## free-standing (010) slab of nonpolar orthorhombic (Pbcn) Hf0.5Zr0.5O2 with 8 cation layers, indexing cell: 4.9 × 5.7 × 5.2 Å, cation order: alternating Hf/Zr planes, adsorbates: none
r2SCAN+rVV10 results
remark: not checked against measurements; the k-mesh can miss a band edge
IP (surface with the higher vacuum level): 7.25 eV
ionization potential (IP) at the face with the lower vacuum level: 6.77 eV
E_vac − E_CBM at the surface with the higher vacuum level: 3.55 eV
E_vac − E_CBM on the side where the vacuum level is lower: 3.07 eV
computed bandgap energy (counting any surface states): 3.7 eV

## free-standing (110) slab of monoclinic (P21/c) HfO2 with 8 cation layers, 1 O per face in a 38 Å² surface unit cell, each replaced with 2 F
r2SCAN+rVV10 results
remark: the same calculation in HSE06 missed its lab check; the k-mesh can miss a band edge
depth of the bulk valence band maximum below the average of the two surface vacuum levels: 8.48 eV

## unsupported ultrathin film of rutile-phase SnO2 (P42/mnm) consisting of 8 cation planes parallel to (001), uncovered surfaces
one-shot HSE06 on r2SCAN+rVV10 orbitals and geometries results
remark: not checked against measurements; the k-mesh can miss a band edge
VBM depth below the mean vacuum level of the two faces: 7.60 eV

## vacuum-separated ZrO2 (112) slab containing 8 cation planes and constructed from the tetragonal structure (space group P42/nmc), Miller indices referred to a 3.6 × 3.6 × 5.2 Å cell, NH substituted for O, 1 per 37 Å² surface cell on each side
one-shot HSE06 on r2SCAN+rVV10 orbitals and geometries results
remark: this method missed its lab check; it may have no barrier to the lower form; sensitive to the arrangement of H; only metastable; the k-mesh can miss a band edge
depth of the bulk valence band maximum below the average of the two surface vacuum levels: 7.87 eV

## free-standing (0001) film of 8 cation layers cut from layered hexagonal (P63/mmc) AlN, bare slab, Miller indices for a 3.3 × 3.3 × 4.1 Å cell
one-shot HSE06 on r2SCAN+rVV10 orbitals and geometries results
remark: not checked against measurements; the k-mesh can miss a band edge
VBM depth below the mean vacuum level of the two faces: 5.94 eV
χ (mean of both faces): 1.45 eV
computed bandgap energy (counting any surface states): 4.5 eV

## isolated slab of 8 cation layers cleaved from bulk α-Al2O3 (corundum, R-3c) along the (0001) plane, both surfaces with 1 × (2 F in place of one O) per 20 Å² cell each, indexed to a 4.8 Å × 4.8 Å × 13.0 Å cell
r2SCAN+rVV10 results
remark: the same calculation in HSE06 missed its lab check; the k-mesh can miss a band edge
depth of the bulk valence band maximum below the average of the two surface vacuum levels: 10.57 eV

## unsupported ultrathin film of rutile-phase TiO2 (P42/mnm) consisting of 4 cation planes parallel to (110), εxx = εyy = -2%, clean slab
one-shot HSE06 on r2SCAN+rVV10 orbitals and geometries results
remark: not checked against measurements; the k-mesh can miss a band edge
VBM depth below the mean vacuum level of the two faces: 8.58 eV

## a free-standing (110) film of 11 cation layers cut from zinc blende (F-43m) ZnO, indexed on a 4.5 × 4.5 × 4.5 Å cell, bare
r2SCAN+rVV10 results
remark: the same calculation in HSE06 missed its lab check; the k-mesh can miss a band edge
depth of the bulk valence band maximum below the average of the two surface vacuum levels: 6.20 eV